First-principles data

When Sn3SiS8 [C2] is calculated with DFT (PBE), the energy of mixing from SnS2 and SiS2 in the I-42d structure is -5.841 meV/atom. When SnSiS4 [I-4] is calculated with DFT (PBE), the energy of mixing from SnS2 and SiS2 in the I-42d structure is -17.79 meV/atom.